Task: estimate the PBEsol on HSE06 geometries result for an N dangling bond (backed by two Al and one Ga) (charge 0; spin moment 1 μB; 1.0 Å into the Al0.25Ga0.75N from the interface at the N face (000-1) of Al0.25Ga0.75N; nearest its centre are N at 0.0 Å, Al at 1.9 Å and Al at 1.9 Å) in a stack of slab of Al0.25Ga0.75N with Si3N4-covered polar faces (remark: atoms' shifts narrowly missed their lab check; one small model of the interface).
Answer: initial-state N 1s XPS shift produced by the defect at a single atomic site 0.0 Å from its center -0.31 eV, mean defect-induced chemical shift of the aluminum 2p binding energy (initial state, 2 atoms at 1.9 Å from the defect centre) -0.29 eV, initial-state Ga 2p XPS shift produced by the defect at a single atomic site 1.9 Å from its center -0.29 eV, initial-state N 1s XPS shift produced by the defect at a single atomic site 2.9 Å from its center -0.10 eV, initial-state Ga 2p XPS shift produced by the defect at a single atomic site 2.9 Å from its center -0.12 eV and mean defect-induced chemical shift of the nitrogen 1s binding energy (initial state, 2 atoms at 3.0 Å from the defect centre) -0.14 eV

Q: What does PBEsol on HSE06 geometries give for an N dangling bond (backed by two Ga and one Al) with O in place of the N (charge 0; 1.2 Å into the Al0.25Ga0.75N from the interface at the N face (000-1) of Al0.25Ga0.75N; nearest its centre are O at 0.0 Å, Al at 1.8 Å and Ga at 1.9 Å) in a stack of Al2O3 on (0001)-oriented Al0.25Ga0.75N (remark: atoms' shifts narrowly missed their lab check; one small model of the interface; the glass has partly ordered)?
A: The mean defect-induced chemical shift of the nitrogen 1s binding energy (initial state, 3 atoms at 3.2 Å from the defect centre) is 0.10 eV, the initial-state N 1s XPS shift produced by the defect at a single atomic site 3.3 Å from its center is 0.09 eV, the mean defect-induced chemical shift of the oxygen 1s binding energy (initial state, 2 atoms at 3.3 Å from the defect centre) is -0.11 eV and the initial-state O 1s XPS shift produced by the defect at a single atomic site 3.6 Å from its center is -0.07 eV.